{"formula": "ZrTiN2", "sg": "#99", "xc": "rev-vdW-DF2", "density of states within about 0.4 eV of the Fermi level [states/eV per atom]": 0.409}